formula & symmetry & case & theory & remark & result \\
\hline
wurtzite Zn$_{0.67}$Mg$_{0.33}$O:Ga with 4.17% cation-site substitution and 2.08% of cation sites vacant for charge compensation & - & zero stress, one Zn$_{29}$Mg$_{16}$Ga$_2$O$_{48}$ special quasirandom structure (SQS) & r2SCAN & not checked against measurements & open-circuit LA velocity along c, v$_L$^D 6.66 km s⁻¹ \\
1L PbSnSeTe (SnS-type, top Sn/Se, bottom Pb/Te) & - & homogeneous polarization reversal with the lattice held fixed & LDA & not checked against measurements & barrier to polarisation reversal 18.05 meV per 4-atom cell \\
hexagonal Zr & No. 194 & Os diffusing by the vacancy mechanism, Zr-site substitutional–vacancy pair, vacancy also on the Zr site & r2SCAN & - & magnetic moment of Os at the transition state 0 μB; relaxation volume at the saddle point -18.7 Å3; shortest Os-Zr interatomic distance at the saddle point 2.55 Å \\
Ge(SiH$_3$)$_3$-SiH$_3$ + NH$_4$⁺/F⁻ (aqueous Ge–Si cleavage, SiGe cluster model) & - & 1 M pre-complexed etchant, +3 explicit H2O, direct reaction, no adduct formed & r2SCAN-D4/SMD//B3LYP-D4 & this method missed its lab check & reactant-complex free energy at 25 °C, referenced to the free reactants 31.0 kJ mol⁻¹; Gibbs energy of the first transition state relative to the separated reactants (Ge-F forms, Ge-O forms and Ge-Si breaks, 25 °C) 198.0 kJ/mol; Gibbs free energy of the intermediate (bond cleaved, new group on the central atom) relative to the separated reactants at 25 °C 188.9 kJ mol⁻¹; TS2 free energy referenced to the free reactants (H-transfer step, T = 25 °C) 192.1 kJ mol⁻¹; ΔG$_{PC}$ relative to isolated reactants (T = 25 °C) 81.8 kJ mol⁻¹ \\
In$_2$O$_3$ with an amorphous structure & - & In atom (bonded to 6 O; 2.81 Å from the defect) at an O vacancy holding two H (charge +2; as one H on metal and a hydroxyl; the missing O was bonded to 4 In; nearest metals In at 2.0 Å, In at 2.3 Å, In at 2.4 Å, In at 2.9 Å and In at 4.0 Å) & LAK on r2SCAN geometries & such values missed their lab check, which had only other elements; a learned potential made the glass & ¹¹⁵In NMR quadrupolar coupling parameter C_Q -115 MHz \\
SrF$_2$(111) slab & - & reaction Sr* + F* + Ga(NMe2)3(g) → Sr(NMe2)* + GaF(NMe2)2(g) at a top Sr atom (originally bonded to 7 F), 1.29 nm² slab cell & rev-vdW-DF2//r2SCAN+rVV10 & not checked against measurements & reaction energy of the ligand uptake step 1.52 eV \\
gas-phase reaction Cr(CO)5(NMe3) → Cr(CO)5 + NMe3 & - & - & ωB97M-V//PBE0-D3(BJ) & this method missed its lab check & Gibbs free energy change of the reaction at 298 K and 1 bar 72 kJ mol⁻¹; Gibbs free energy change of the reaction at 500 K and 1 bar 38 kJ mol⁻¹; Gibbs free energy change of the reaction at 700 K and 1 bar 4 kJ mol⁻¹ \\
monoclinic HfO$_2$ & - & Sc$_{Hf}$–Sc$_{Hf}$, global-minimum configuration found for each charge state & HSE06 & not checked against measurements & minimum principal component of the elastic dipole tensor for q = 0 (positive = expansive) -4.6 eV; median of the three elastic dipole tensor eigenvalues for the defect with charge 0 (positive when the crystal tends to expand) -0.4 eV; P$_1$ in the 0 charge state (elastic dipole principal values ordered P$_1$ ≥ P$_2$ ≥ P$_3$, positive for dilatation of the crystal) 4.6 eV \\
non-crystalline In-Zn oxide of metal composition In:Zn = 1:1 & - & Zn atom (bonded to 4 O; 4.00 Å from the defect) at an O vacancy (charge +2; the missing O was bonded to 2 In and 2 Zn; nearest metals In at 2.4 Å, In at 2.7 Å, Zn at 2.7 Å, Zn at 2.7 Å and Zn at 2.7 Å) & r2SCAN & not checked against measurements; a learned potential made the glass; without the cell's charged background, about 0.2 eV higher per unit of positive charge; with the core hole its sign may differ & initial-state contribution to the Zn 1s binding energy shift from the average over Zn atoms in the defect-free film 0.18 eV; Zn 1s binding energy shift without final-state effects, relative to the same atom in the absence of the defect 0.09 eV \\
Ga$_2$O$_3$ with an amorphous structure & - & O atom (neighbours Ga at 1.81 Å (which has 4 O), Ga at 1.87 Å (5 O), Ga at 2.01 Å (5 O); 2.74 Å from the defect) at an O vacancy with one H 2.1 Å away (charge 0; as H on metal; the missing O was bonded to 2 Ga; the metals nearest to the vacant site are Ga at 1.2 Å, Ga at 2.2 Å, Ga at 3.2 Å, Ga at 3.5 Å and Ga at 3.5 Å) & HSE06 on r2SCAN geometries & a learned potential made the glass; this form is never the stable one in HSE06 & s-orbital spin population in the atom's PAW sphere 0.004 electrons; p spin population ρ$_p$ inside the atom's PAW sphere 0.025 electrons \\
α-cristobalite SiO$_2$(101) with a single-silanol surface concentration of 4.9 × 10¹⁴ cm⁻² & - & reaction O-AlMe(OiPr)* + H2O → O-AlMe(OH)* + iPrOH (co-reactant's ligand exchange; following O-H* + AlMe2(OiPr) → O-AlMe(OiPr)* + CH4; the grafted Al is bonded to one O and one OH of the surface), A$_{cell}$ = 1.63 nm² & HSE06-D3(BJ)//r2SCAN+rVV10 with a CCSD(T) cluster correction & not checked against measurements & reaction energy from separated reactants to separated products 0.56 eV; E(adsorbed products before desorption) − E(separated reactants) -0.68 eV; ΔE for desorption of the volatile product 1.23 eV \\
initially bare Cu(111), after adding 9.1 Cl per nm² & - & one impact of a neutral 25 eV Ar atom, incident along the normal, aimed at a point 0.1 Å from the highest Cu atom, on a line that passes 1.83 Å from Cl 1.6 Å above the top and 1.97 Å from Cl 1.6 Å above the top, slab at 0 K, depths below the host's highest atom, negative above it & r2SCAN molecular dynamics & one trajectory, not a mean & kinetic energy of the substrate at t = 529.1 fs 5.03 eV \\